{"compound": "tetragonal ordered Sc₀.₅In₀.₅N", "space_group": "P4/mmm, tetragonal", "system": "substitutional Ge on the N site (next to 2 In and 4 Sc), 1/16 substitution", "method": "MACE-MPA-0 (machine-learned potential)", "energy of substitution [eV]": 4.87}
{"compound": "trigonal ordered ZnS₀.₅Se₀.₅", "space_group": "P3m1, trigonal", "system": "substitutional Al on the Zn site (next to 1 S and 3 Se), 1/18 substitution", "method": "r²SCAN", "remark": "doubtful", "energy of substitution [eV]": 1.25}
{"compound": "orthorhombic ordered Ba₀.₅Ca₀.₅TiO₃", "space_group": "Amm2, orthorhombic", "system": "substitutional Pb on the Ba site, 1/4 substitution", "method": "AM05", "remark": "doubtful: it includes the strain energy of another functional's geometry", "energy of substitution [eV]": 4.00}
{"compound": "rock salt lead(II) selenide", "space_group": "Fm3̄m, cubic", "system": "substitutional Sb on the Se site, 1/16 substitution", "method": "GGA-PBE", "energy of substitution [eV]": 1.85}
{"compound": "tetragonal FeNi₂", "space_group": "I4/mmm, tetragonal", "system": "substitutional Mn on the Fe site, 1/9 substitution", "method": "MACE-MPA-0 (machine-learned potential)", "energy of substitution [eV]": -0.03}
{"compound": "cubic Cs₂PtH₆", "space_group": "Fm3̄m, cubic", "system": "substitutional Sb on the Pt site, 1/4 substitution", "method": "GGA-PBEsol", "energy of substitution [eV]": 4.79}
{"compound": "rhombohedral ordered Mg₀.₂Cd₀.₄Zn₀.₄S", "space_group": "R3m, rhombohedral", "system": "substitutional Se on the S site (site 2 of 5), 1/20 substitution", "method": "SevenNet-l3i5 (machine-learned potential)", "energy of substitution [eV]": 0.39}
{"compound": "rhombohedral ordered Hf₀.₅Zr₀.₅C", "space_group": "R3̄m, rhombohedral", "system": "substitutional B on the C site, 1/14 substitution", "method": "LDA", "remark": "doubtful: it includes the strain energy of another functional's geometry", "energy of substitution [eV]": 1.13}
{"compound": "rhombohedral ordered Sc₀.₇₅In₀.₂₅N", "space_group": "R3̄m, rhombohedral", "system": "substitutional S on the N site (next to 3 In and 3 Sc), 1/16 substitution", "method": "GGA-PBEsol", "energy of substitution [eV]": 1.22}
{"compound": "tetragonal ordered Mg₂Si₀.₅Ge₀.₅", "space_group": "P4/mmm, tetragonal", "system": "substitutional Cu on the Mg site, 1/16 substitution", "method": "GGA-PBEsol", "remark": "doubtful: it includes the strain energy of another functional's geometry", "energy of substitution [eV]": 1.26}
{"compound": "rhombohedral B₂NP", "space_group": "R3m, rhombohedral", "system": "substitutional Ga on the B site (next to 1 N), 1/26 substitution", "method": "r²SCAN", "energy of substitution [eV]": 4.49}
{"compound": "rhombohedral Li₃Al₂", "space_group": "R3̄m, rhombohedral", "system": "substitutional Sn on the Al site, +1% biaxial strain in the (0001) plane (cubic {111}), 1 in 14 substituted", "method": "r2SCAN+rVV10", "remark": "doubtful: it includes the strain energy of another functional's geometry", "energy of substitution [eV]": -0.58}
{"compound": "rhombohedral IGZO", "space_group": "R3m, rhombohedral", "system": "substitutional Si on the Ga site, 1/4 substitution", "method": "GGA-PBEsol", "energy of substitution [eV]": -1.11}
{"compound": "tetragonal Hf₂SiAs₃", "space_group": "P4̄m2, tetragonal", "system": "substitutional Ge on the As site (8-fold site), 1/12 substitution", "method": "rev-vdW-DF2", "remark": "doubtful: it includes the strain energy of another functional's geometry", "energy of substitution [eV]": 0.31}
{"compound": "tetragonal IrCoCuAl₃", "space_group": "P4mm, tetragonal", "system": "substitutional Si on the Al site (next to 4 Cu and 4 Ir), 1/12 substitution", "method": "GGA-PBEsol", "energy of substitution [eV]": 0.77}
{"compound": "Hf5C3N2", "space_group": "C2/m", "system": "S substituting for C (site 1 of 2), 1 in 9", "method": "GGA-PBE", "energy of substitution [eV]": 0.10}
{"compound": "monoclinic Ag₉In₂Sn", "space_group": "P2/m, monoclinic", "system": "substitutional Mg on the Ag site (site 4 of 4), 1/18 substitution", "method": "PET-OMAD-S (machine-learned potential)", "energy of substitution [eV]": -0.50}
{"compound": "cubic ordered Al₀.₂₅Ga₀.₇₅Sb", "space_group": "P4̄3m, cubic", "system": "substitutional Ge on the Ga site, 1/12 substitution", "method": "MACE-MPA-0 (machine-learned potential)", "energy of substitution [eV]": 0.81}
{"compound": "Hf2CN", "space_group": "P-1", "system": "Cl substituting for C, 1 in 8", "method": "r²SCAN", "remark": "doubtful", "energy of substitution [eV]": 2.86}
{"compound": "triclinic BiSb₃Te₆", "space_group": "P1, triclinic", "system": "substitutional I on the Te site (site 3 of 6), 1/18 substitution", "method": "r2SCAN+rVV10", "remark": "doubtful: it includes the strain energy of another functional's geometry", "energy of substitution [eV]": 0.04}
{"compound": "Ba7Ga4As9", "space_group": "Pmmn", "system": "Ge substituting for As (site 5 of 5), 1 in 18", "method": "PET-OMAD-S (machine-learned potential)", "energy of substitution [eV]": 1.39}
{"compound": "triclinic zinc metatitanate", "space_group": "P1̄, triclinic", "system": "substitutional In on the Zn site, 1/6 substitution", "method": "MACE-MPA-0+D3(BJ) (machine-learned potential)", "energy of substitution [eV]": -0.18}
{"compound": "WMoN2", "space_group": "P3m1", "system": "Ti substituting for Mo, 1 in 9", "method": "GGA-PBE", "remark": "doubtful: it includes the strain energy of another functional's geometry", "energy of substitution [eV]": -2.02}
{"compound": "trigonal HfZrTiN₃", "space_group": "P3m1, trigonal", "system": "substitutional O on the N site (next to 3 Hf and 3 Zr), 1/12 substitution", "method": "GGA-PBE", "energy of substitution [eV]": -1.24}
{"compound": "trigonal Ga₅AlN₃P₃", "space_group": "P3m1, trigonal", "system": "substitutional O on the N site (next to 4 Ga), 1/12 substitution", "method": "SevenNet-l3i5 (machine-learned potential)", "energy of substitution [eV]": -1.91}
{"compound": "tetragonal Pb₃S₂Se", "space_group": "I4/mmm, tetragonal", "system": "substitutional I on the Se site, 1/5 substitution", "method": "r²SCAN", "energy of substitution [eV]": 0.98}
{"compound": "TaMo3S6Se2", "space_group": "Pm", "system": "Cl substituting for S (site 2 of 6), 1 in 12", "method": "r2SCAN+D3(BJ)", "energy of substitution [eV]": -0.54}
{"compound": "rock salt tin monophosphide", "space_group": "Fm3̄m, cubic", "system": "substitutional Ge on the P site, 1/16 substitution", "method": "MACE-MPA-0 (machine-learned potential)", "energy of substitution [eV]": 0.41}
{"compound": "hexagonal InAl₃C₃", "space_group": "P6̄m2, hexagonal", "system": "substitutional Pb on the In site, 1/4 substitution", "method": "r²SCAN", "remark": "doubtful: it includes the strain energy of another functional's geometry", "energy of substitution [eV]": 0.81}
{"compound": "orthorhombic ordered Cd₀.₅Mg₀.₅BrI", "space_group": "Pmm2, orthorhombic", "system": "substitutional S on the I site (next to 2 Cd), 1/8 substitution", "method": "GGA-PBE", "remark": "doubtful: it includes the strain energy of another functional's geometry", "energy of substitution [eV]": 1.78}
{"compound": "triclinic Al₁₃Os₄", "space_group": "P1̄, triclinic", "system": "substitutional Fe on the Al site (site 7 of 7), 1/26 substitution", "method": "SevenNet-l3i5 (machine-learned potential)", "energy of substitution [eV]": 0.40}
{"compound": "cubic Ba₂ZrNbO₆", "space_group": "Fm3̄m, cubic", "system": "substitutional Fe on the Nb site, 1/4 substitution", "method": "GGA-PBE", "remark": "doubtful", "energy of substitution [eV]": 3.19}